Task: estimate the rev-vdW-DF2 result for Al(N(CH3)2)2(iPr-amd) adsorbed on Al-terminated NiAl(100) (iPr-amd: N,N'-diisopropylacetamidinate).
Answer: shortest bond from adsorbate Al to surface Al 2.59 angstrom, shortest adsorbate-to-substrate C–Al bond distance 2.19 angstrom, shortest adsorbate-to-substrate N–Al bond distance 2.00 angstrom, intramolecular C–C bond length of the adsorbed species 1.53 angstrom, longest intra-adsorbate Al-N bond length 2.06 angstrom and longest intra-adsorbate C-N bond length 1.55 angstrom

Q: What does rev-vdW-DF2 give for AlH(CH₃) adsorbate on the Al-terminated (100) surface of RuAl precovered with 3.1 C₅H₅ per nm² (in-plane cell area 1.61 nm²)?
A: The shortest bond from adsorbate Al to surface Al is 2.57 angstrom, the shortest adsorbate-to-substrate Al–Ru bond distance is 2.61 angstrom, the shortest adsorbate-to-substrate C–Al bond distance is 2.51 angstrom, the shortest adsorbate-to-substrate H–Al bond distance is 1.75 angstrom, the Al-C bond length of the adsorbed species is 2.06 angstrom and the longest intra-adsorbate C-H bond length is 1.11 angstrom.

Task: estimate the rev-vdW-DF2 result for AlH₃ adsorbate on Ni₂Al₃(10-11), Al-terminated.
Answer: shortest bond from adsorbate Al to surface Al 2.58 angstrom, shortest adsorbate-to-substrate Al–Ni bond distance 2.84 angstrom, shortest adsorbate-to-substrate H–Al bond distance 1.71 angstrom and longest intra-adsorbate Al-H bond length 1.86 angstrom

Task: estimate the rev-vdW-DF2 result for Al(CH3CH(CH2)CH3)(MeCp) adsorbed on Al-terminated D023-ZrAl3(110) (remark: some starts fell apart, so it may be short-lived).
Answer: shortest bond from adsorbate Al to surface Al 2.86 angstrom, shortest adsorbate-to-substrate Al–Zr bond distance 2.87 angstrom, shortest adsorbate-to-substrate C–Al bond distance 2.31 angstrom, longest intra-adsorbate Al-C bond length 2.53 angstrom and r_max(C–C), adsorbate-internal bonds 1.54 angstrom